ωB97M-V//r2SCAN+rVV10 predicts that 1,2,4-triazole adsorbed on Si(100)-(2×1), with one OH and one H on each dimer, and every OH on the same side of the row (molecularly adsorbed at 0.85 per nm²) (remark: not checked against measurements) has an adsorption energy (negative if bound) of -0.81 eV.

PBE0-D3(BJ)//ωB97X-D3(BJ) predicts that the gas-phase dissociation phenol → C6H5O (SMILES Oc1[c]cccc1) + H (remark: not checked against measurements) has a bond dissociation energy at 0 K of 4.65 eV.

CCSD(T)//PBE0-D3(BJ) predicts that the gas-phase reaction BH3 + NH3 → BH2(NH2) + H2 (remark: not checked against measurements) has a reaction enthalpy at 298 K of -136.3 kJ/mol.

RPBE ΔSCF on r2SCAN+rVV10 geometries predicts that a C atom (bonded to 3 H and C; 2.5 Å above the adsorbate-free surface's top heavy atom; one of 2 alike) of intact adsorbed AlEt3 on Mo(110)-(2×1)-O (θ = 1/2, 3-fold hollow sites) (surface coverage 0.89 nm⁻²) (remark: its lab check passed, but had no case like this; at best metastable, as a reacted form is lower) has a core-level C 1s binding energy (from the Fermi level, calibrated to one measured line) of 284.29 eV.

rev-vdW-DF2 predicts that the band of the symmetric Si-C stretch of CH3 bonded to Si (mixed with the motion of the slab's own bonds; one mode per cell) at the reacting site after the step O-H* + SiMe3(OEt) → O-SiMe3* + EtOH on amorphous SiO2 with 4.1 OH/nm² (computational cell 1.5 nm² in area) (remark: one small patch, and a learned potential made the glass; the product may have lower forms) has a mean length of the stretching bonds of 1.867 Å.

harmonic transition-state theory on rev-vdW-DF2 gives SiCl(CH3)2(a) → SiClCH3(a) + CH3(a) on the tungsten (110) surface (remark: this method missed its lab check on barriers; further bonds break past the saddle) a log10 of the forward rate constant in s⁻¹ (200 °C) of 7.5, a log10 of the forward rate constant in s⁻¹ (300 °C) of 8.4, a log10 of the forward rate constant in s⁻¹ (400 °C) of 9.1 and a log10 of the backward rate constant in s⁻¹ (300 °C, per site at unit coverages) of 7.1.

PBEsol on r2SCAN geometries gives dissolved Mo in CoSi2 (Fm-3m) (rich limits set by the pure elements or spontaneous vacancies, ignoring other compounds) (remark: the same calculation in r2SCAN missed its lab check; this route is in doubt) an equilibrium activation energy of diffusion by Co vacancies, from its most stable site (Co-rich) of 6.65 eV and an equilibrium activation energy of diffusion by Co vacancies, from its most stable site (Si-rich) of 3.04 eV.

GGA-PBEsol predicts that the band of the rock of CH3 bonded to Si (mixed with the antisymmetric Si-C stretch of CH3 bonded to Si; the 3rd highest in wavenumber of 3 such; 2 modes per cell) at the reacting site after the step O-H* + SiMe3(NMe2) → O-SiMe3* + HNMe2 on surface-hydroxylated α-Al2O3(0001) with bridge-bonded OH at an areal density of 15.3 nm⁻² (computational cell 1.4 nm² in area) (remark: not checked against measurements; the product may have lower forms) has an infrared intensity (per cell, field normal to the surface) of 26 km/mol.